Ca2U2O7 (space group No. 2) was studied in r²SCAN+U, where its total magnetic moment per atom equals 0.18 μB per atom.
Sc2Co2Ge (space group C2/c) was studied in r²SCAN, where its total magnetic moment per atom equals 0.00 μB per atom.
KMn5Se8 (space group No. 12) was studied in r²SCAN, where its total magnetic moment per atom equals 1.43 μB per atom.
Within r²SCAN+rVV10, Tl3GdBr6 (space group No. 14) is found to have a total magnetic moment per atom of 0.70 μB per atom.